DFT results

LiScCoH5 [P4/nmm, #129] by PET-OMat-S (machine-learned potential) → cell volume per atom 8.3 Å³/atom
Pt4Ni2Ge2Si [Amm2], -3% biaxial strain in the (001) plane, other dimensions held by PBE → average DOS within approximately ±0.2 eV of the Fermi level 0.217 states/eV per atom
Pb2RuTaO6 [P4/mmm, #123] by MACE-MPA-0 (machine-learned potential) (remark: without LO-TO splitting) → highest-frequency Γ mode without LO–TO splitting 664 cm^-1
HfZr3O8 [Pmm2, #25], [100]–[010] shear strain: +4.5% by PBEsol → calculated electronic band gap 3.98 eV
V2NiGaN [P4/mmm] by BLYP → average DOS within approximately ±0.2 eV of the Fermi level 0.656 states/eV per atom
TiOF [R-3m, #166] by PBEsol → magnetization M 0.33 Bohr magnetons per atom
A15 Nb3Al [Pm-3n], -0.5% biaxial strain in the (110) plane by r2SCAN → calculated electronic band gap 0.00 eV; vs measured: unstrained Nb3Al (Pm-3n): band gap = 0 eV (a metal, no gap)
In3GaP2As2 [Cm, #8], (001)-plane biaxial strain: +1.5% by PBEsol → cell volume per atom 25.7 Å³/atom
cubic perovskite BaMoO3 [Pm-3m, #221], (110)-plane biaxial strain: -1% by vdW-DF-C09 → strain energy Es 2.971 meV atom⁻¹, average in-plane stress (tensile positive) -3.624 GPa
Pb2LaNbO6 [Fm-3m, #225] by PBE+rVV10L → hole conductivity effective mass (directional harmonic mean) 0.548 m₀
NbZrC2 [R-3m], on the lattice of HfZrC2 by PBEsol → average DOS within approximately ±0.2 eV of the Fermi level 0.341 states/eV per atom, mean Fermi velocity ⟨vF⟩ 5.978 10⁵ m/s
Sb2SSeTe [R3m, #160] by PBE+D3(BJ) → calculated electronic band gap 0.48 eV